{"formula": "ordered Ge0.5Si3.5C", "sg": "No. 160", "case": "biaxial ε∥ = -3%, (0001) plane", "xc": "GGA-PBEsol", "lattice constant a [Å]": 3.437, "lattice constant c [Å]": 45.55, "density [g/cm³]": 3.135, "mean distance to the nearest neighbour [Å]": 2.106, "shortest distance from Si to its first shell of neighbours [Å]": 1.891, "longest distance from Si to its first shell of neighbours [Å]": 2.345}
{"formula": "Mg2YPd3", "sg": "No. 123", "xc": "r2SCAN meta-GGA", "phonon-limited resistivity at 300 K [μΩ cm]": 9.5}
{"formula": "Ga2Al3P2N3", "sg": "No. 160", "xc": "PET-MAD-S 1.6 (machine-learned potential)", "elastic constant C44 [GPa]": 63.40, "Poisson's ratio (Hill average)": 0.265, "Vickers hardness (empirical estimate) [GPa]": 10.46, "longitudinal speed of sound in a polycrystal [km/s]": 7.567, "transverse speed of sound in a polycrystal [km/s]": 4.277, "elastic Debye temperature [K]": 584.6}
{"formula": "RuCu", "sg": "No. 99", "xc": "DFT-LDA", "density of states within about 0.2 eV of the Fermi level [states/eV per atom]": 0.949}